First-principles data

formula & case & theory & remark & result \\
\hline
gaseous AsCl2(NHMe) & name: dichloro(methylamino)arsine & binary-encounter-Bethe (BEB) theory on Hartree-Fock orbitals with an ωB97M-V threshold & not checked against measurements & σ_ion (total, electron impact, 10 eV) 0.0247 Å² \\
electron-impact dissociative ionization of gaseous Sc(tBu)Cl2 to ScCl2⁺ and neutral tBu, with 2 electrons leaving & - & CCSD(T)//ωB97X-D3(BJ) & not checked against measurements & thermochemical reaction threshold ΔE(0 K) 9.97 eV \\